First-principles data

At the hybrid DFT (HSE06) level, ordered Hf0.5Zr0.5B (#38) shows a density of states within about 0.2 eV of the Fermi level of 0.392 states/eV per atom and a mean Fermi velocity of 5.495 10⁵ m/s. At the DFT-PBEsol level, AuGeP (R3m) shows a hole mass (harmonic mean over directions) of 0.262 m_e, a shear modulus (Hill average) of 34.40 GPa, a Young's modulus (Hill average) of 89.61 GPa, an elastic constant C11 of 107.5 GPa and an elastic constant C12 of 25.47 GPa. At the LDA+SOC level, Zn3S2Te (P3m1) (remark: doubtful: it includes the strain energy of another functional's geometry) shows a formation energy of -0.64 eV per atom. At the DFT (r2SCAN) level, distrontium germanide (#225) shows an elastic constant C44 of 14.53 GPa, a Poisson's ratio (Hill average) of 0.236, a longitudinal speed of sound in a polycrystal of 3.892 km/s, a transverse speed of sound in a polycrystal of 2.288 km/s and an elastic Debye temperature of 226.0 K.